Computed values

rock-salt magnesium sulfide in No. 225
functional: HSE06@PBE
computed smallest direct gap: 4.953 eV

AlSb in F-43m, +0.75% uniaxial strain along [111]
functional: HSE06@PBE
computed smallest direct gap: 2.186 eV
measured: unstrained AlSb (zincblende, F-43m): smallest direct gap 2.3 eV (0 K, at zone centre)

3C-SiC in F-43m, -2.4% uniaxial strain along [110]
functional: HSE06@PBE
computed smallest direct gap: 5.506 eV
measured: unstrained SiC (3C, F-43m): smallest direct gap 6.0 eV (298 K)

zinc-blende ZnSe in No. 216, +2% uniaxial strain along [111], other dimensions held
functional: r2SCAN meta-GGA
computed smallest direct gap: 1.742 eV
measured: unstrained ZnSe (F-43m): band gap 2.8 eV (bulk)

zinc-blende CdTe in F-43m
functional: DFT-LDA
computed smallest direct gap: 0.483 eV
measured: band gap 1.5 eV (zinc blende)

SrGaGeH in No. 156, +1% biaxial strain in the (0001) plane
functional: HSE06@PBE
computed smallest direct gap: 0.936 eV

CuGaSe2 in I-42d, on the lattice of CuGaS2
functional: GGA-PBEsol
computed smallest direct gap: 0.913 eV
measured: unstrained CuGaSe2 (chalcopyrite, I-42d): band gap 1.67 eV

VFeBi in F-43m
functional: DFT-LDA
computed smallest direct gap: 0.959 eV

hafnium palladium silicide (HfPdSi) in No. 216
functional: GGA-PBEsol
computed smallest direct gap: 1.443 eV

AlB2N2P in I-4m2
functional: HSE06@PBE
computed smallest direct gap: 2.170 eV

AlIn2P2As in I-4m2
functional: mBJ
computed smallest direct gap: 1.778 eV

rock-salt NaCl in Fm-3m
functional: GW (G₀W₀@PBE)
computed smallest direct gap: 8.130 eV
measured: band gap 8.44 eV (rock salt (B1))